Task: estimate the LDA result for In4Al2B2Sb3As5 [Amm2] (+3.38% shear strain between [100] and [010]).
Answer: strain energy 1.837 meV atom⁻¹ and σ$_{shear}$ 0.725 GPa

Q: What does PET-MAD-S 1.6 (machine-learned potential) give for InAlSb2 [P-4m2] (+0.5% uniaxial strain along [100])?
A: The strain energy is 0.141 meV atom⁻¹ and the stress along the uniaxial loading direction (positive for tension) is 0.296 GPa.

Q: What does PET-OMAD-S (machine-learned potential) give for Ge$_3$Si [P$\bar{6}$m2] (+1.5% uniaxial strain along [0001])?
A: The strain energy is 2.047 meV atom⁻¹ and the stress along the uniaxial loading direction (positive for tension) is 1.953 GPa.

Q: What does revPBE give for a 2D slab of Sb$_2$SeTe$_2$ (+1% biaxial strain in its plane)?
A: The strain energy is 1.030 meV atom⁻¹ and the mean in-plane 2D stress (positive = tensile) is 0.744 N/m.

Task: estimate the PBE result for TiSO5 [Pnma] (+4.5% shear strain between [100] and [001]).
Answer: strain energy 2.852 meV atom⁻¹ and σ$_{shear}$ 1.599 GPa

Q: What does PET-MAD-S 1.6 (machine-learned potential) give for a 2D slab of WMo$_3$S$_8$ (+3% uniaxial strain along a shortest lattice vector)?
A: The strain energy is 10.09 meV atom⁻¹ and the uniaxial stress (tension positive) is 3.569 N/m.

Q: What does PBE give for SrPbZr2O6 [Pmm2] (-0.8% biaxial strain in the (010) plane)?
A: The strain energy is 1.512 meV atom⁻¹ and the mean in-plane stress σ$_∥$ (positive = tensile) is -1.954 GPa.

Q: What does PBEsol give for AlGaV2Se8 [C2] (-1.5% biaxial strain in the (001) plane)?
A: The strain energy is 1.762 meV atom⁻¹ and the mean in-plane stress σ$_∥$ (positive = tensile) is -0.768 GPa.

Q: What does PET-OMat-S (machine-learned potential) give for Ga$_2$AlInSb$_4$ [Pmm2] (+1.5% uniaxial strain along [010])?
A: The strain energy is 1.369 meV atom⁻¹ and the stress along the uniaxial loading direction (positive for tension) is 0.933 GPa.

Task: estimate the PET-OMAD-S (machine-learned potential) result for a 2D slab of Nb$_5$S$_8$ (+3.2% biaxial strain in its plane).
Answer: strain energy 22.63 meV atom⁻¹ and mean in-plane 2D stress (positive = tensile) 7.475 N/m

Q: What does PET-MAD-S 1.6 (machine-learned potential) give for CsKY$_2$Cd$_2$N$_4$ [I$\bar{4}$2m] (+1.6% biaxial strain in the (001) plane)?
A: The strain energy is 5.109 meV atom⁻¹ and the mean in-plane stress σ$_∥$ (positive = tensile) is 2.092 GPa.

Task: estimate the MACE-MPA-0 (machine-learned potential) result for Fe$_2$Co$_3$Pt [Cmmm] (-1% uniaxial strain along [001]).
Answer: strain energy 0.336 meV atom⁻¹ and stress along the uniaxial loading direction (positive for tension) -0.883 GPa

Q: What does GFN1-xTB (tight binding) give for 4H-SiC (+2% uniaxial strain along [11-20], other dimensions held)?
A: The strain energy is 5.456 meV atom⁻¹ and the stress along the uniaxial loading direction (positive for tension) is 7.626 GPa.

Task: estimate the MACE-MPA-0 (machine-learned potential) result for cubic SrF2 [Fm-3m] (+1.5% biaxial strain in the (001) plane).
Answer: strain energy 3.083 meV atom⁻¹ and mean in-plane stress σ$_∥$ (positive = tensile) 1.900 GPa

Task: estimate the LDA result for CuAu-I ordered InGaAs$_2$ [P$\bar{4}$m2] (+1.6% biaxial strain in the (001) plane).
Answer: strain energy 3.625 meV atom⁻¹ and mean in-plane stress σ$_∥$ (positive = tensile) 1.431 GPa

Q: What does SevenNet-l3i5 (machine-learned potential) give for BaCa$_2$PAs [P4mm] (+1.6% biaxial strain in the (100) plane, other dimensions held)?
A: The strain energy is 3.592 meV atom⁻¹ and the mean in-plane stress σ$_∥$ (positive = tensile) is 0.942 GPa.

Task: estimate the PBEsol result for In4GaAlSb6 [Cm] (+1% uniaxial strain along [100]).
Answer: strain energy 0.446 meV atom⁻¹ and stress along the uniaxial loading direction (positive for tension) 0.456 GPa

Q: What does SevenNet-l3i5 (machine-learned potential) give for a 2D slab of TiMoTe$_4$ (-1% uniaxial strain along a shortest lattice vector) (remark: doubtful: it relaxed to a cell whose proportions differ from the given one's by over 8%)?
A: The strain energy is 0.257 meV atom⁻¹ and the uniaxial stress (tension positive) is -0.216 N/m.

Task: estimate the PBE result for CsInCl$_2$ [Cmcm] (+1.5% shear strain between [100] and [001]).
Answer: strain energy 0.034 meV atom⁻¹ and σ$_{shear}$ 0.017 GPa

Q: What does r²SCAN give for Pb$_2$HfSnO$_6$ [Pmm2] (+1% biaxial strain in the (010) plane)?
A: The strain energy is 2.047 meV atom⁻¹ and the mean in-plane stress σ$_∥$ (positive = tensile) is 2.569 GPa.

Task: estimate the PBEsol result for alpha-LiFeO2-type LiInO$_2$ (+2% uniaxial strain along [001]).
Answer: strain energy 0.724 meV atom⁻¹ and stress along the uniaxial loading direction (positive for tension) 1.010 GPa

Q: What does r2SCAN+D3(BJ) give for CuBiSeCl$_2$ [Cmcm] (+2.4% biaxial strain in the (001) plane, other dimensions held)?
A: The strain energy is 5.564 meV atom⁻¹ and the mean in-plane stress σ$_∥$ (positive = tensile) is 1.731 GPa.

Q: What does PBE+D3(BJ) give for CaMgNH [I4$_1$md] (-0.75% biaxial strain in the (100) plane)?
A: The strain energy is 0.836 meV atom⁻¹ and the mean in-plane stress σ$_∥$ (positive = tensile) is -1.265 GPa.

Q: What does LDA give for InGa$_3$N$_4$ [P3m1] (+0.5% biaxial strain in the (0001) plane)?
A: The strain energy is 0.697 meV atom⁻¹ and the mean in-plane stress σ$_∥$ (positive = tensile) is 1.816 GPa.